First-principles data

At the r²SCAN+rVV10//rev-vdW-DF2 level, CH₃CNHCH adsorbed on the Rh(111) surface (remark: the same calculation in rev-vdW-DF2 missed its lab check; the slab's lower magnetic state isn't used) shows a ΔE_form with CH₄, NH₃ and H₂ gases as the energy reference of 2.73 eV.
According to RPBE, a vacancy in cubic Ir in Fm3̄m (remark: the same calculation in r2SCAN missed its lab check on diffusion in compounds, but not in pure metals) has a formation energy of 1.54 eV.